Simulation summary

At the CCSD(T)//ωB97X-D3(BJ) level, gaseous Sb(SiMe3)Cl2 (name: dichloro(trimethylsilyl)antimony) (remark: not checked against measurements) shows a vertical ionization energy of 8.59 eV, an adiabatic ionisation potential (AIP) of 8.14 eV, an EA_v of 0.29 eV, an adiabatic electron affinity Eea of 1.75 eV and a negative-ion vertical detachment energy of 3.43 eV. According to r2SCAN+rVV10, the reaction CdBr* + F* + HBr(g) → CdBr2* + HF(g) at a top Cd atom (originally bonded to 7 F) on CdF2 (111) surface (1.50 nm² supercell) (remark: not checked against measurements) has a ΔE_uptake of the ligand of -0.95 eV. According to r2SCAN + T-matrix and Boltzmann transport, substitutional Cu on the B site in c-BP (defect charge -2, concentration 1e20 cm⁻³, carrier-phonon scattering not included) (remark: this method missed its lab check on dopants that give free carriers) has a kL (T = 300 K, boundary scattering length 20 nm) of 25.9 W m⁻¹ K⁻¹, a kL (T = 300 K, boundary scattering length 100 nm) of 55.0 W m⁻¹ K⁻¹ and a kL (T = 300 K, boundary scattering length 1000 nm) of 89.8 W m⁻¹ K⁻¹. According to LAK on r2SCAN geometries, a Zn atom (with a share of the trapped electrons; neighbours O at 1.92, 2.03 and 2.11 Å; nearest metal In at 2.49 Å; 4.28 Å from the defect) at interstitial H (charge -1; as a hydroxyl; nearest metals In at 2.3 Å, In at 2.5 Å, Zn at 2.5 Å, Zn at 2.6 Å and Zn at 2.7 Å) in a-InGaZnO (In:Ga:Zn = 2:1:3) (remark: such values missed their lab check; a learned potential made the glass; metals trap two of the electrons, and in HSE06 such forms are almost never as stable as charge +1) has a ⁶⁷Zn quadrupolar coupling constant C_Q of -26.5 MHz and a quadrupolar asymmetry of 0.44. At the r²SCAN level, H_i–Si_Hf in baddeleyite-type HfO2 (spin magnetic moments of 0 and 1 μB in charge states +1 and 0, respectively) (remark: one charge is never the lowest (negative U); one vibration describes it poorly; from an extrapolated curve; such values missed their lab check) shows a Huang–Rhys factor on the q = 0 potential energy surface, starting from the q = +1 structure of 63. At the HSE level, a Si dangling bond (backed by one Ge, one O and one Si) near the interface of HfO2/SiO2 on Si0.5Ge0.5(001) strained to Si (0.4 Å into the Si0.5Ge0.5 from interface 4, the lower (001) face of Si0.5Ge0.5 against SiO2, total charge 0, reaction: Si-H + H2O → Si-OH + H2) (remark: one path at one site in one model; the products have a lower arrangement; not checked against measurements) shows a final-state energy relative to the isolated neutral passivated site and gas-phase H2O of -0.18 eV. At the HSE06-D3(BJ)//r2SCAN+rVV10 level, the etch step (*Ge)2(*GeI)GeI + H2O(g) + H2O(g) → (*Ge)2(*GeI)Ge(OH) + HI(g) + H2O(g) (H2O replacing I, with a second H2O as the proton's relay) on Ge(100)-(2×1) slab fully I-capped at the dimers, one I per dimer atom (1.28 nm² supercell) (remark: not checked against measurements) shows an initial-state coadsorption energy E_coads for both molecules (negative values indicate binding) of -0.57 eV, a reaction energy ΔE = E(separated products) − E(separated reactants) of 0.95 eV, a final-state energy before desorption, relative to the separated reactants of 0.29 eV and a ΔE_des for both gaseous products of 0.66 eV. According to rev-vdW-DF2, the reaction Ni(PF3)4* → Ni(PF3)3* + PF3* on Al/Ni-terminated NiAl(110) precovered with 2.4 CH3 per nm² (supercell area of 1.64 nm²) has a r(Ni···P) of the scissile bond in the transition structure of 3.03 angstrom, a TS imaginary mode frequency with a frozen slab (absolute value) of 59 cm⁻¹, a Q_ads^TS (Bader, net) of -0.25 e and a ZPE correction to Ea,fwd of -0.06 eV. At the r2SCAN+rVV10 level, the reaction GaCl3(g) → GaCl2* + Cl* (dissociative adsorption; GaCl2 goes to the As atom and Cl to the Ga atom) at the two atoms of one dimer (bare Ga and bare As) on clean c(4×4)α-reconstructed GaAs(001) surface (central member of a block of dimers, supercell area 1.28 nm²) shows a ZPE correction to the activation barrier, relative to the adsorbed state of -0.01 eV, a ZPE contribution to the saddle-point energy relative to the separated reactants of 0.01 eV, a zero-point vibrational contribution to ΔE_ads in the pre-reaction state of 0.02 eV and a ΔE_ZPE of the product state, referenced to the separated reactants of 0.01 eV. At the r2SCAN+rVV10 level, the reaction I(g) → I(surface) on Si(111)(2×2) + 3.9 I/nm², adsorbed on the bare adatom–rest-atom surface (1.53 nm² supercell) (remark: this method missed its lab check on metals; a rebuilt layer, which a real surface needn't reach) shows a coverage-averaged reaction energy, 0 → this coverage of -3.08 eV. According to r2SCAN with half a core hole, an O atom (neighbours Zn at 1.98 Å (which has 5 O), Zn at 2.03 Å (4 O), In at 2.18 Å (6 O), In at 2.25 Å (6 O)) in amorphous In-Ga-Zn oxide (In:Ga:Zn = 5:1:6) (defect-free, quenched sample 7, 1 eV broadening, energy scale calibrated to ZnO's measured peak) (remark: not checked against measurements; a learned potential made the glass) has a peak absorption cross section at the oxygen K edge (1st peak out of 3) of 1.28 Mb, an O K-edge absorption cross section at the 2nd of 3 peaks of 0.99 Mb and an oxygen K-edge X-ray absorption cross section at peak 3 of 3 of 0.58 Mb. At the GGA-PBEsol level, the band of the umbrella of CH3 bonded to Si (2 modes per cell) at the reacting site after the step SiMe3* → SiMe2* + Me* (earlier: SiMe3(NMe2) dissociates at its bond to NMe2) on bare Al(111) surface (1.1 nm² surface cell) (remark: not checked against measurements; the product may have lower forms) shows an out-of-plane IR intensity per cell of 2.1 km/mol. According to r2SCAN on HSE06 geometries, the Au_Al defect in w-AlN (charge +1, spin 3/2, about C3v symmetry, nucleus: Al with 4 N at 1.87 to 1.89 Å, 3.17 Å from the atom with the most spin, mean of 6 alike) (remark: the isotropic part lacks core polarization) has an isotropic hyperfine parameter a for ²⁷Al of -3.24 MHz and a ²⁷Al anisotropic hyperfine constant b (A∥ = a + 2b) of 0.46 MHz. According to r²SCAN, the P_C defect near the polar-face SiO2/4H-SiC interface (3.8 Å from the SiO2/4H-SiC(0001) Si-face interface (interface 1), on the 4H-SiC side) (remark: one site in one model; shallow levels aren't counted) has a stable charge state q for all Fermi levels in the 4H-SiC gap of 1 e. According to TASK, a near-interface oxygen vacancy in the Al2O3/As-terminated GaAs(001) stack (d = 5.9 Å from interface 1 (upper As-terminated GaAs(001)/a-Al2O3 interface) into amorphous Al2O3, coordinated by 3 Al) (remark: one site in one model; one charge is only metastable; includes a wider rearrangement of the stack; not converged with the cell's size; a lower structure may be missing; the same calculation in HSE06 missed its lab check) has a trap energy ET − EV for the +2/0 transition, with respect to the GaAs valence band of -0.76 eV. At the LAK on r2SCAN geometries level, an O atom (bonded to 2 In and 2 Zn; 2.65 Å from the defect) at an O vacancy with one H 3.6 Å away (charge -1; as H on metal; the missing O was bonded to 2 In and 2 Zn; the metals nearest to the vacant site are In at 1.8 Å, In at 2.1 Å, Zn at 2.3 Å, Zn at 2.4 Å and In at 3.5 Å) in a-InGaZnO (In:Ga:Zn = 1:1:4) (remark: such values missed their lab check; a learned potential made the glass; it may ionize in a larger cell; metals trap two of the electrons, and in HSE06 such forms are almost never as stable as charge +1) shows a ¹⁷O quadrupole coupling C_Q (eQV_zz/h) of -1.51 MHz. According to r²SCAN, migration of the nitrogen interstitial in Ti5Si3 in P63/mcm (N at the maximum of the energy profile for [001] diffusion, neighboring 3 Ti) has a closest N-Ti contact of 1.91 angstrom, a shortest distance from N to any Ti site of the undistorted host lattice of 1.86 angstrom and a N jump distance of 2.56 angstrom. At the harmonic transition-state theory on r2SCAN+rVV10//rev-vdW-DF2 level, the reaction Si2Cl6* → SiCl2SiCl3* + Cl* on Ni-terminated δ-Ni2Si(100) (axes b < a < c) precovered with 3.8 CO per nm² (supercell area of 1.05 nm²) (remark: the same calculation in rev-vdW-DF2 missed its lab check on clean surfaces' barriers; the layer rearranges into a higher form than its reference, and a lower one may exist; any barrier to entering the layer is left out; DFT didn't follow the whole path; may be too fast, as any rise to the separated fragments isn't counted) shows a log10 of the reactive uptake coefficient at 300 °C, excluding site blocking by the layer of -3.4. According to rev-vdW-DF2, I transfer from adsorbed CH3CH2I to the surface, leaving adsorbed C2H5, on Ru(0001) already bearing 1.9 MeCp ligands per square nanometer (supercell area of 1.59 nm²) (remark: further bonds break past the saddle) has a r(C···I) of the scissile bond in the transition structure of 2.66 angstrom, a TS imaginary mode frequency with a frozen slab (absolute value) of 59 cm⁻¹, a Q_ads^TS (Bader, net) of -0.14 e and a ZPE correction to Ea,fwd of -0.09 eV. According to r2SCAN on PBEsol geometries, amorphous Ti30Al45N25 (a-Ti30Al45N25) (formed by rapid cooling of the melt) (remark: its elements have begun to separate, so it may depend on the cell's size; a learned potential made the glass) has an estimated proportion of the projected density of states (PDOS) at EF due to Ti of 83 %, an estimated proportion of the projected density of states (PDOS) at EF due to Al of 10 % and an estimated proportion of the projected density of states (PDOS) at EF due to N of 7 %. At the level of a collision-limit estimate on CCSD(T)//PBE0-D3(BJ), the gas-phase reaction RuCl3 → RuCl2 + Cl (remark: not checked against measurements; spin-orbit coupling is treated only roughly; the program warned about an electronic state) shows a log10 of an upper bound on the high-pressure rate constant in s⁻¹ at 200 °C of -9.9, a log10 of an upper bound on the high-pressure rate constant in s⁻¹ at 300 °C of -5.5 and a log10 of an upper bound on the high-pressure rate constant in s⁻¹ at 400 °C of -2.4. At the DD-PBE0 level, hydrogen interstitial defect in a-Sn-Zn-O, Sn/Zn = 1/2 (number of atoms: 154, sample index: 3, Fermi level: CBM, reference: ½H2) (remark: a learned potential made the glass; the activation energy is too high, to judge by measurements on In-Ga-Zn oxides) shows an E_form,min + E_mig (long-range), charge +1 of 0.66 eV. At the LC-ωPBE-D3(BJ)/SMD//B3LYP-D4 with no outer waters level, the aqueous conversion of [Ni(NH3)4(H2O)2]³⁺ (octahedral, doublet) to [Ni(NH3)4(H2O)2]³⁺ (octahedral, quartet) (remark: not checked against measurements) shows a standard-state Gibbs free energy change (25 °C) of 131.2 kJ mol⁻¹. At the ωB97X-D3(BJ) level, the TS for the homogeneous vapor-phase exchange of ligands that converts MoOCl4 and In(CH3)3 into MoO(CH3)Cl3 and In(CH3)2Cl (singlet PES) shows a Mo···Cl separation in the bond undergoing cleavage of 2.44 angstrom, a Mo–Cl Mayer BO (bond being broken) of 0.79, an In···C separation in the bond undergoing cleavage of 2.25 angstrom, an In–C Mayer BO (bond being broken) of 0.62, an interatomic distance R(Mo-C) of the incipient bond of 2.71 angstrom and a BO_Mayer(Mo–C) of the forming bond of 0.42. According to r²SCAN, Ir on Ge's site in rutile GeO2 in P42/mnm (net spin 2 μB at charge +1 and 1 μB at charge 0) (remark: such barriers missed their lab check, and real ones can be far lower) has a classical electron-capture energy barrier from the crossing of the configuration-coordinate curves, initial charge +1 of 0.36 eV, a non-radiative electron-capture barrier by Marcus theory, starting from charge state +1 of 0.37 eV, a classical hole trapping barrier from configuration-coordinate potential energy curves, defect charge 0 before capture of 0.01 eV and a Marcus barrier height for hole trapping at the defect with charge 0 of 0.01 eV. According to HSE06 on r2SCAN geometries, SiGe (F-43m) with V on 6.25% of the Ge sites (1.5×10²¹ cm⁻³) (ordered alloy, periodic array of neutral dopants, at the undoped r2SCAN lattice, no spin-orbit coupling) (remark: not checked against measurements; its carriers are neither clearly free nor bound) has an energy shift upon doping of the lowest majority-spin level of the split conduction band minimum of 0.068 eV, a spectral weight of the lowest sublevel of the split conduction band edge (majority spin) of 53 %, an energy shift upon doping of the second-lowest majority-spin level of the split conduction band minimum of 0.496 eV and a majority-spin weight of the second-lowest level split from the CBM of 35 %. At the HSE06-D3(BJ)//r2SCAN+rVV10 level, the reaction Zr(acnac)3* + F* → Zr vacancy + ZrF(acnac)3(g) (acnac = 4-iminopent-2-en-2-olate) at a top Zr atom (originally bonded to 6 F; already out on the surface, 6.4 Å from its lattice site) on fluorinated monoclinic ZrO2(-111) surface at a F coverage of 18.0 nm⁻² (restructured surface, 1.33 nm² supercell) (remark: not checked against measurements; crowded by its periodic images; includes a rearrangement of the surface; the last uptake includes an O atom's return to its site; the surface has many rebuilt forms, and lower ones may exist; the surface is metastable, as it has a lower form) shows an energy change on desorption of the etch product of 4.10 eV. At the r²SCAN level, the 13 non-hydroxyl O atoms (those within 4 Å of the defect) at interstitial H (charge +1; as a hydroxyl; nearest metals Ga at 2.5 Å, In at 2.7 Å, Zn at 2.8 Å, Ga at 3.1 Å and In at 3.1 Å) in a-InGaZnO (In:Ga:Zn = 3:2:1) (remark: not checked against measurements; a learned potential made the glass; includes a lasting rearrangement of the glass; without the cell's charged background, about 0.2 eV higher per unit of positive charge) shows an initial-state contribution to the mean oxygen 1s binding-energy shift from the same atoms in the absence of the defect of 0.19 eV. According to r2SCAN+rVV10, the band of the bend of OH bonded to Hf and Si (one mode per cell) at the reacting site after the step O-HfCl3* + O → O-HfOCl2* + Cl (earlier: HfCl4 binds at O-H and loses Cl as HCl) on α-cristobalite SiO2(101) surface with 4.9 single silanol groups per nm² (1.6 nm² surface cell) (remark: such values missed their lab check in r2SCAN+rVV10; the product may have lower forms) has a vibrational frequency in the harmonic approximation of 1055 cm⁻¹. According to PBEsol ΔSCF on HSE06 geometries, an O atom (bonded to 1 Si at 1.68 Å and 2 Al at 1.89 to 1.91 Å; 2.6 Å from the defect's centre; 0.2 Å into the amorphous SiO2 from the interface) at an O vacancy with added H (charge +1; 1.1 Å into the amorphous Al2O3 from the interface) in a stack of amorphous Al2O3/amorphous SiO2 heterostructure (remark: atoms' shifts narrowly missed their lab check; one small model of the interface; includes this model's interface dipole) has an oxygen 1s binding energy minus its average over the interior of the amorphous Al2O3 lacking the defect of 1.25 eV, an O 1s initial-state shift with respect to the average binding energy in the interior of the amorphous Al2O3 without the defect of 1.18 eV and a final-state shift ΔEFS(O 1s) vs. the mean line inside a-Al2O3 without the defect of 0.07 eV. According to rev-vdW-DF2, the reaction cyclo[C(CHCH2)CHCHCHCH]* → cyclo[C(CCH2)CHCHCHCH]* + H* on Ru/Si-terminated CsCl-type RuSi(110) precovered with 14.4 Si per nm² (supercell area of 0.97 nm²) (remark: the barrier may be too high, as the path starts above the reactants' lowest state; the surface itself rearranges; the layer rearranges into a higher form than its reference, and a lower one may exist) has a r(C···H) of the scissile bond in the transition structure of 1.51 angstrom, a TS imaginary mode frequency with a frozen slab (absolute value) of 1151 cm⁻¹, a Q_ads^TS (Bader, net) of -2.36 e and a ZPE correction to Ea,fwd of -0.17 eV. According to HSE, H_i–N_O in InGaZnO4 in P2/m (cations ordered, O site, first shell of 2 Ga + 2 Zn with mean distance 2.03 Å, m_tot = 1 μB at q = +1 and 0 μB at q = 0, metastable (not lowest-energy) state at q = 0) (remark: one charge is never the lowest (negative U); the pair isn't bound at some charges) has a configuration coordinate displacement ΔQ for the +1/0 transition of 4.82 amu^½ Å and a maximum atomic displacement between charge states +1 and 0 of 0.45 angstrom.